At the DFT (r2SCAN) level, CuBiS$_{2}$ (space group R$\bar{3}$m) shows a calculated band gap E$_{g}$ of 1.04 eV. In experiments on CuBiS2 (Pnma), the band gap is 1.65 eV (approximate value).
At the DFT (PBEsol) level, In4GaAs4Sb (space group Cm) (remark: without LO-TO splitting) shows a highest phonon wavenumber at q = 0 (without LO–TO splitting) of 240 cm-1.
At the DFT (PBEsol) level, the (001) Pd$_{3}$CuZn surface (space group Cmcm) (slab thickness = 8.1 Å) shows an electronic density of states near the Fermi level (within about 0.2 eV) of 0.538 states/eV per atom.
According to hybrid DFT (HSE06), neutral Vac$_\text{In}$ in ScPd$_{5}$In$_{2}$ (space group I4/mmm) (32-atom supercell) has an electronic density of states near the Fermi level (within about 0.4 eV) of 0.304 states/eV per atom.
At the DFT (r2SCAN) level, neutral Vac$_\text{Ti}$ in Ti$_{2}$W (space group P$\bar{3}$m1) (27-atom supercell) shows a maximum displacement of a host atom from its unrelaxed position of 0.218 angstrom.
According to HSE06+D3, an ultrathin sheet of arsenic trioxide (space group C2) (number of layers: 2) has a mean nearest-neighbour distance of 1.774 angstrom, a height difference Δz between the highest and lowest atoms of 6.320 angstrom and an average spacing between neighboring layers of 4.696 angstrom.
According to DFT (PBEsol), WCo5Pt6 (space group Cmmm) has a bulk modulus B$_{0}$ of 262 GPa.
At the SevenNet-0 (machine-learned potential) level, a neutral Mo vacancy (site 2 of 2) in Nb5Mo3 (space group P4/mmm) (32-atom cell, Nb-rich) shows a ΔE$_{f}$ of 2.06 eV.
At the DFT-LDA level, Ni6In2SnSb (space group P-6m2) shows an electronic density of states near the Fermi level (within about 0.4 eV) of 0.655 states/eV per atom.
At the DFT (PBEsol) level, perovskite scandium chromite (remark: not the ground state) shows a calculated largest energy gap near the Fermi level of 1.074 eV and a calculated occupied-unoccupied gap of 1.074 eV.
According to DFT (r2SCAN), FeAl5Cd (space group Ama2) has a Cd–neighbour distance averaged over the 11 closest atoms of 2.867 angstrom.
According to hybrid DFT (HSE06), neutral Vac$_\text{Cd}$ (site 6 of 6) in Cd$_{6}$HgTe$_{7}$ (space group R3m) (42-atom cell, μ$_{i}$ = μ$_{i}$(pure element)) (remark: doubtful: it includes the strain energy of another functional's geometry) has a ΔE$_{f}$ of 3.38 eV.
According to DFT (PBEsol), the (001) Ba$_{2}$Rh surface (space group P4$_{2}$/mnm) (slab thickness = 11.4 Å) has an electronic density of states near the Fermi level (within about 0.2 eV) of 0.948 states/eV per atom.
According to hybrid DFT (HSE06), the (11$\bar{2}$0) Cd$_{3}$ZnS$_{3}$Te surface (space group P3m1) (slab thickness = 10.3 Å) has a surface energy γ of 0.17 J/m^2.
At the DFT-LDA level, CaCoMnGe2 (space group I-4m2) shows an electronic density of states near the Fermi level (within about 0.2 eV) of 0.689 states/eV per atom, an electron spin polarization in an energy window around E$_{F}$ of -40.74 % and a highest spin moment of any atom of 2.134 μB.
According to HSEsol, the (010) CaH$_{2}$PbO$_{2}$Br$_{2}$ surface (space group Cm) (slab thickness = 5.8 Å) has a calculated band gap E$_{g}$ of 4.14 eV.